At the r2SCAN+D3(BJ) level, a two-dimensional structure of VSe$_5$ (Cmcm, No. 63) (2 layers) (remark: doubtful) shows a vacuum work function of 4.60 eV.